compound	symmetry	system	functional	remark	result
C54 TiSi2 with S substituted on Ti sites at the (113) twin boundary	-	one solute atom per 0.72 nm², with a the shortest axis and c the longest	DFT (PBEsol)	not checked against measurements; the fracture surfaces are metastable	Rice-Wang change in work of separation per solute atom, solute at its most stable site on either fracture surface (negative if embrittling) -2.59 eV
InGaZnO4 in a low-density amorphous state at 5.24 g/cm³	-	O atom (bonded to 1 Ga and 2 Zn; 2.68 Å from the defect) at an O vacancy holding one H (charge -1; as H on metal; the missing O was bonded to 1 Ga and 2 Zn; nearest metals Zn at 1.3 Å, Zn at 1.6 Å, Ga at 1.7 Å, In at 3.1 Å and Zn at 3.5 Å)	LAK on r2SCAN geometries	such values missed their lab check; a learned potential made the glass; metals trap two of the electrons, and in HSE06 such forms are almost never as stable as charge +1	¹⁷O quadrupolar coupling constant C_Q 5.02 MHz
gaseous ZnMe(StBu)	-	name: (tert-butanethiolato)(methyl)zinc	PBE0-D3(BJ)//ωB97X-D3(BJ)	not checked against measurements	VIE 8.31 eV; adiabatic IE 8.15 eV; EA (adiabatic) 0.05 eV; anion vertical detachment energy 0.93 eV
amorphous indium gallium zinc oxide with an atomic ratio of In:Ga:Zn = 2:2:1	-	O atom (bonded to 1 In and 2 Ga; 3.81 Å from the defect) at interstitial H (charge +1; as a hydroxyl; nearest metals Ga at 2.4 Å, In at 2.5 Å, Ga at 2.5 Å, Zn at 2.6 Å and Ga at 2.9 Å)	LAK on r2SCAN geometries	such values missed their lab check; a learned potential made the glass	¹⁷O quadrupolar coupling constant C_Q 3.68 MHz
reaction Ir(EtCp)* → Ir(cyclo[C(CHCH3)CHCHCHCH])* + H* on Al/Ir-terminated IrAl(110)	-	-	optB88-vdW//rev-vdW-DF2	this method puts whole depositions too far uphill	ΔE of reaction with adsorbates at infinite separation 0.12 eV
gas-phase dissociation InMe(iBu) → InMe + iBu	-	-	CCSD(T)//ωB97X-D3(BJ)	not checked against measurements	bond dissociation energy at 0 K 0.95 eV
CF adsorbate on W(110)	-	-	rev-vdW-DF2	-	net charge of the adsorbed species by Bader analysis -1.03 e; work function change upon adsorption at one adsorbate per 1.14 nm² 0.21 eV; largest harmonic frequency of the adsorbed species 1009 cm-1
gaseous MoF5(NCO)	-	name: pentafluoro(isocyanato)molybdenum	PBE0-D3(BJ)//ωB97X-D3(BJ)	not checked against measurements; a structure keeps a stray imaginary mode	EA (adiabatic) 4.15 eV; anion vertical detachment energy 4.54 eV
BN	F-43m, no. 216	vacancy on the nitrogen sublattice (VN), charge -1, atom: B with 3 N at 1.54 to 1.80 Å and 1 B at 2.01 Å, 1.5 Å from the defect	PBEsol ΔSCF on r2SCAN geometries	such values missed their lab check, which had only other elements	B 1s core-level shift relative to the perfect crystal -1.81 eV
Langmuir–Hinshelwood reaction between MoNF* and H* giving MoN* and HF* on Mo/N-terminated beta-Mo2N(001)	-	-	rev-vdW-DF2	the saddle is only one stage's, and another may be higher; DFT didn't follow the whole path	transition-state Mo–F bond length for the bond being broken 3.12 Å; d_TS(F-H), forming bond 0.98 Å; ν‡ (magnitude of the imaginary frequency, fixed slab) 96 cm-1; q_ads(TS), net Bader charge -0.68 e; ΔZPE‡ (forward) 0.07 eV
gas-phase protolysis Ru(EtCp)(dmpd) + HCl → Ru(dmpd)Cl + EtCpH	-	EtCpH: 1-ethylcyclopentadiene, dmpd: 2,4-dimethylpentadienyl	transition-state theory with Eckart tunneling on PBE0-D3(BJ)//ωB97X-D3(BJ)	the same calculation in ωB97M-V missed its lab check on rates	log10 k_HPL at 100 °C (k in cm³/molecule/s) -28.4; log10 k_HPL at 200 °C (k in cm³/molecule/s) -25.3; log10 k_HPL at 300 °C (k in cm³/molecule/s) -23.2; log10 k_HPL at 400 °C (k in cm³/molecule/s) -21.8
amorphous In-Ga-Zn oxide (In:Ga:Zn = 10:1:1)	-	O atom (bonded to 3 In at 2.03 to 2.14 Å), defect-free, quenched sample 3	LAK on r2SCAN geometries	such values missed their lab check; a learned potential made the glass	¹⁷O quadrupolar coupling constant C_Q 3.30 MHz
substitutional nitrogen impurity (N_O) in an amorphous oxide of In and Ga in the atomic ratio 1:5	-	at an O site originally bonded to Ga at 1.82 Å, Ga at 1.85 Å, In at 2.13 Å	HISS	a learned potential made the glass; not checked against measurements, and a related check on crystals missed; a single hole may be bound too weakly; one site in one model	U_eff 0.83 eV
fragmentation of SiHOCH(CH2N(CH3)2)(CH3) adsorbed on Ni(111) into the surface species SiH and 1-(dimethylamino)propan-2-olate	-	dmap: 1-dimethylamino-2-propoxide	harmonic transition-state theory on r2SCAN+rVV10//rev-vdW-DF2	the same calculation in rev-vdW-DF2 missed its lab check on barriers	log10(k_f/s⁻¹) at 200 °C 3.8; log10(k_f/s⁻¹) at 300 °C 5.4; log10(k_f/s⁻¹) at 400 °C 6.6; log10 k_b (s⁻¹ per site, unit coverages) at 300 °C 5.5
4H-SiC	-	gallium substitutional on silicon (GaSi), 4H polytype, hexagonal (h) Si site, charge -1, no free-carrier scattering, 1e20 defects/cm³	r2SCAN + T-matrix and Boltzmann transport	this method missed its lab check on dopants that give free carriers; the defect's scattering is probably a little low	in-plane (⊥ c) lattice thermal conductivity at room temperature 224 W m⁻¹ K⁻¹; c-axis lattice thermal conductivity κ_L at room temperature 196 W m⁻¹ K⁻¹
Ge(100) 2×1 with both atoms of every dimer bearing one Cl	-	etch step (*Ge)GeCl3 + *Ge-Cl → *Ge-*Ge + GeCl4(g), where the two that stay were already bonded before the step (GeCl4 leaving, with a neighbour's Cl; once the site has reacted with 2 Cl2), 1.28 nm² cell	RPBE//r2SCAN+rVV10	r2SCAN+rVV10 missed its lab check on desorption; includes a rearrangement after desorption; includes the strain of a crowded layer	product desorption energy -1.20 eV
the reaction SiF2N(CH3)2* → SiFN(CH3)2* + F* on Si-terminated CoSi2(111)	-	-	r2SCAN+rVV10//rev-vdW-DF2	the same calculation in rev-vdW-DF2 missed its lab check	activation energy from the adsorbed reactant 0.99 eV
H2O2 + GeHF3 → H2O + GeF3(OH) (in water)	-	undissociated molecules at 1 mol/L in pure water, no explicit solvent	ωB97M-V/SMD//B3LYP-D4	checked against only a few measurements	free-energy change ΔG from reactants to products at 25 °C -348.7 kJ/mol; reaction electronic energy -365.2 kJ/mol
aqueous-phase Si-N cleavage by HF + HCl in Si(NH2)3-NHSiH3 (SiN cluster model)	-	3 further explicit waters, etchant at 1 mol/L, its parts already together, associative path	ωB97M-V/SMD//B3LYP-D4	this method missed its lab check; probably overstates the barrier, as another protonated group would leave first; ωB97M-V's Si-N barriers are far below those from measured etch rates	largest free energy barrier at 25 °C measured from the reactants or any preceding minimum 54.9 kJ/mol; per-bond log10 TST rate (rate in s⁻¹) for 1 M preassociated etchant at T = 25 °C 3.2
polar orthorhombic (Pca21) HfO2 with Mo on 6.25% of the cation sites and compensating vacancies on 3.12% of the cation sites	-	stress-free, one quasi-random Hf29Mo2O64 cell	DFT-LDA	not checked against measurements	orientationally averaged ε_∞ 5.44
Co + Tl system (two neutral atoms in free space)	-	lowest electronic state found, relative to the separate atoms	scalar-relativistic PBE0	not checked against measurements	two-body interaction energy at 0.8 Å separation 467.9 eV; two-body interaction energy at 0.9 Å separation 288.0 eV
Co solute at the Σ7(21-30)[0001] STGB in hcp Ru	-	substituting on the most compressed Ru site, one solute atom per 0.61 nm²	DFT (r2SCAN)	this method missed its lab check	segregation energy from substitutional solution in bulk ruthenium (negative when the solute is bound) -0.50 eV
sapphire (Al2O3)	-	nickel interstitial defect (Ni_i), charge +2, 2 unpaired electrons, no free-carrier scattering, 1e20 defects/cm³	r2SCAN + T-matrix and Boltzmann transport	this method missed its lab check on dopants that give free carriers; the defect's scattering is probably a little low; leaves out scattering by the defect's spin or reorientation	mean defect scattering rate of 2 THz phonons 1.1 ns⁻¹; mean defect scattering rate of 3 THz phonons 6.0 ns⁻¹; mean defect scattering rate of 4 THz phonons 22 ns⁻¹; mean defect scattering rate of 6 THz phonons 240 ns⁻¹; mean defect scattering rate of 8 THz phonons 180 ns⁻¹; mean defect scattering rate of 12 THz phonons 190 ns⁻¹
isolated Mo atom on defective free-standing ML 1T-ZrS2 (one V_S, upper S sublayer)	-	-	rev-vdW-DF2 on r2SCAN+rVV10 geometries	the same calculation in r2SCAN+rVV10 missed its lab check	depth of the deepest binding site below the free-atom energy (positive if bound) 4.66 eV; most favourable site energy, adatom on the perfect sheet taken as zero -0.04 eV